Calculations on BaMo(PO4)2 (P-1) with r²SCAN+U yield a formation energy of -2.7 eV/atom. With r2SCAN, we obtain for the (011) face of La7GdO12 (I2_12_12_1, orthorhombic) (LaO2 termination above O, 2 La, O, LaO2 and La4O6, from the bulk band edges) an electron affinity of 0.5 eV. Calculations on the (112) face of MgBeSn2P4 (I-4, tetragonal) (2 P (out of 3 P) termination above MgBeSn2, from the bulk band edges) with r2SCAN yield an ionization potential of 5.7 eV. Calculations on the point defect K_Cs in CsKZrS3 (C2/c, monoclinic) (at the defect's most favorable μ limit) with r²SCAN+rVV10 with HSE06 band edges (remark: further charges may be stable) yield a formation energy with Fermi level at valence band top (charge 0) of 0.28 eV. With HSE06, we obtain for Al on Ge's site next to N on Ge's site in diamond-cubic Ge (Fd-3m) (remark: shallow levels aren't counted) a highest stable charge of 0 e and a lowest stable charge of -2 e. With r²SCAN with HSE06 band edges, we obtain for S on O's site in Cu2WO4 (P-1) (site 2i at 0.13 0.66 0.6) a unpaired electrons (charge +1) of 1 and a unpaired electrons (charge 0) of 0.00. With r2SCAN, we obtain for the (001) surface of Ba2MgO3 (C2/c) (ending in O over Ba, from the bulk band edges) an ionization potential of 4.7 eV. Calculations on the (10-10) face of titanium aluminum carbide 312 (P6_3/mmc, hexagonal) (a half-occupied layer of TiAl termination above TiC) with r2SCAN yield a work function of 4.2 eV. With r²SCAN+rVV10, we obtain for the (001) face of Eu3Al2As4 (C2/c, monoclinic) (a half-occupied layer of Eu termination above Al) a work function of 2.8 eV. With r2SCAN, we obtain for the (001) surface of NbCrP (Pnma) (ending in Nb over P) a surface energy of 2.6 J/m2. Calculations on the (001) face of Cd2SnAs4 (Pnma, orthorhombic) (2 As termination above 2 Cd) with r²SCAN+rVV10 yield a tensile surface stress averaged over directions of 0.4 N/m. Calculations on the (01-18) face of Hf3TaC4 (R-3m, rhombohedral) (Hf3TaC4 termination above Hf3TaC4) with r2SCAN yield a tensile surface stress averaged over directions of 3.2 N/m.